DFT results

[rev-vdW-DF2] PbHfO3 in R-3, (11-20) surface, 11.3 Å film (remark: doubtful: it includes the strain energy of another functional's geometry): surface formation energy = 0.96 J m⁻²
[PET-MAD-S 1.6 (machine-learned potential)] Sc₃AgIn₂ (110) in P4/mmm, tetragonal, 7.1 Å slab: surface formation energy = 1.15 J m⁻²
[SevenNet-0 (machine-learned potential)] Hf₆GaP₂ (101̄0) in P6̄2m, hexagonal, 12.3 Å slab: surface formation energy = 1.57 J m⁻²
[GGA-PBEsol] YCo₂AlC (100) in Cmcm, orthorhombic, 7.6 Å slab: surface formation energy = 2.27 J m⁻²
[MACE-MPA-0 (machine-learned potential)] Fe₂ZrSi₂ (100) in I4/mmm, tetragonal, 3.8 Å slab: surface formation energy = 2.18 J m⁻²
[r²SCAN] MgY₃Ir₂RhZn₂ (010) in Amm2, orthorhombic, 12.3 Å slab: surface formation energy = 1.50 J m⁻²
[HSE] CoPdNi (100) in C2/m, monoclinic, 10.6 Å slab (remark: doubtful: it includes the strain energy of another functional's geometry): surface formation energy = 1.35 J m⁻²
[HSE] KLiBr₂ (010) in Cmcm, orthorhombic, 7.2 Å slab: surface formation energy = 0.21 J m⁻²
[GGA-PBEsol] InAlSe₂ (010) in Cc, monoclinic, 13.0 Å slab: surface formation energy = 0.27 J m⁻²
[HSE] Sc2ZrPd in P4/mmm, (110) surface, 7.0 Å film (remark: doubtful: it includes the strain energy of another functional's geometry): surface formation energy = 1.36 J m⁻²
[r²SCAN] Pd₂ZnIn (110) in Fm3̄m, cubic, 8.9 Å slab: surface formation energy = 1.08 J m⁻²
[HSE] CaMgAu₂ (110) in P4/mmm, tetragonal, 12.1 Å slab (remark: doubtful: it includes the strain energy of another functional's geometry): surface formation energy = 0.69 J m⁻²